Computed values

MgZn2-type PrOs2 (0001) by the study of adsorption in HSE06 (starting from r2SCAN+rVV10's structures) → ΔE_N* (HSE06) -1.21 eV